DFT results

r2SCAN predicts that a (100) slab of KRhIn$_{3}$ (Pm$\bar{3}$m, no. 221) has a surface energy per unit area of 0.51 J m⁻².